r2SCAN predicts that the O-site Cl dopant in a-InGaZnO<sub>4</sub> (270 K/ps quench) (O position, pre-defect bond distances (Å): 1.87 (Ga), 2.03 (Zn), 2.05 (Zn), 2.26 (In)) (remark: a learned potential made the glass; not checked against measurements; one site in one model; includes a lasting rearrangement of the glass) has an energy change on filling the oxygen vacancy from ½Cl<sub>2</sub> (charge 0 before and +1 after, Fermi level at the conduction band edge, negative if favourable) of -2.74 eV and an energy change on filling the oxygen vacancy from ½Cl<sub>2</sub> (charge +2 before and +1 after, Fermi level at the conduction band edge, negative if favourable) of -1.71 eV.
HSE06 gives F_O in amorphous In-Ga-Zn-O (In:Ga:Zn = 1:4:1) (O site originally coordinated by three Ga at 1.85, 1.90 and 2.13 Å and one Zn at 2.20 Å) (remark: a learned potential made the glass; not checked against measurements; one site in one model) an energy change on filling the oxygen vacancy from ½F<sub>2</sub> (charge 0 before and +1 after, Fermi level at the conduction band edge, negative if favourable) of -4.25 eV and an energy change on filling the oxygen vacancy from ½F<sub>2</sub> (charge +2 before and +1 after, Fermi level at the conduction band edge, negative if favourable) of -4.43 eV.
DD-PBE0 predicts that the F dopant at the O site of amorphous In-Ga-O with cation ratio In:Ga = 1:2 (O site, first coordination shell in the undefected structure: 3 Ga at 1.88, 1.91, 1.95 Å) (remark: a learned potential made the glass; not checked against measurements; one site in one model) has an energy change on filling the oxygen vacancy from ½F<sub>2</sub> (charge 0 before and +1 after, Fermi level at the conduction band edge, negative if favourable) of -4.32 eV and an energy change on filling the oxygen vacancy from ½F<sub>2</sub> (charge +2 before and +1 after, Fermi level at the conduction band edge, negative if favourable) of -5.27 eV.
r2SCAN gives N on O's site in amorphous In-Ga oxide (In:Ga = 1:1) (at an O site originally bonded to Ga at 1.83 Å, In at 2.11 Å, In at 2.16 Å) (remark: a learned potential made the glass; not checked against measurements, and a related check on crystals missed; one site in one model) an energy change on filling the oxygen vacancy from ½N<sub>2</sub> (charge 0 before and -1 after, Fermi level at the conduction band edge, negative if favourable) of -0.04 eV and an energy change on filling the oxygen vacancy from ½N<sub>2</sub> (charge +2 before and -1 after, Fermi level at the conduction band edge, negative if favourable) of -0.47 eV.